Computed values

According to r2SCAN+rVV10, strontium-doped wurtzite Zn0.67Mg0.33O (16.7% of cation sites) (cell and ions relaxed to zero stress, single Zn24Mg16Sr8O48 SQS cell) (remark: not checked against measurements) has a piezoelectrically stiffened longitudinal sound velocity along the c axis of 6.35 km s⁻¹.

At the DFT-HSE06 level, cadmium-doped wurtzite ZnS (41.7% of cation sites) (cell and ions relaxed to zero stress, single Zn28Cd20S48 SQS cell) (remark: not checked against measurements) shows a piezoelectrically stiffened longitudinal sound velocity along the c axis of 5.21 km s⁻¹.

According to DFT-r2SCAN, Sr and Ge co-doped wurtzite AlN (25% and 25% of cation sites, respectively) (cell and ions relaxed to zero stress, single Al24Sr12Ge12N48 SQS cell) has a piezoelectrically stiffened longitudinal sound velocity along the c axis of 7.55 km s⁻¹.

At the r2SCAN+rVV10 level, chromium-doped wurtzite GaN (4.17% of cation sites) (cell and ions relaxed to zero stress, single Ga46Cr2N48 SQS cell) (remark: not checked against measurements; the gap is narrow, which makes responses unsure) shows a piezoelectrically stiffened longitudinal sound velocity along the c axis of 8.05 km s⁻¹.

At the DFT-r2SCAN level, Ca and Ge co-doped wurtzite GaN (12.5% and 12.5% of cation sites, respectively) (cell and ions relaxed to zero stress, single Ga36Ca6Ge6N48 SQS cell) (remark: not checked against measurements) shows a piezoelectrically stiffened longitudinal sound velocity along the c axis of 7.50 km s⁻¹.

According to DFT-HSE06, hexagonal wurtzite GaN with 4.17% anion-site As doping (Ga48N46As2 supercell, cell shape and volume relaxed to zero stress) (remark: not checked against measurements) has a piezoelectrically stiffened longitudinal sound velocity along the c axis of 7.98 km s⁻¹.